{"compound": "gaseous GeH2(iPr)", "system": "name: dihydrido(isopropyl)germanium", "method": "ωB97M-V//ωB97X-D3(BJ)", "Ge 4p character of the vertically ionized orbital [%]": 73, "H 1s character of the vertically ionized orbital [%]": 9, "Ge 4s character of the vertically ionized orbital [%]": 8, "C 2p character of the vertically ionized orbital [%]": 6, "RMS radius of the vertically ionized orbital [Å]": 1.7}
{"compound": "gaseous GeBr", "system": "name: bromogermylidyne radical", "method": "ωB97M-V//ωB97X-D3(BJ)", "Ge 4p character of the vertically ionized orbital [%]": 85, "Br 4p character of the vertically ionized orbital [%]": 11, "RMS radius of the vertically ionized orbital [Å]": 1.8}